First-principles data

Q: What does HSEsol give for tetragonal TiTaGe (space group #139)?
A: The average DOS within approximately ±0.4 eV of the Fermi level is 0.411 states/eV per atom.